{"compound": "La₂NiS₆Zn", "space_group": "#2", "method": "r2SCAN+rVV10", "calculated minimum direct energy gap [eV]": 0.74}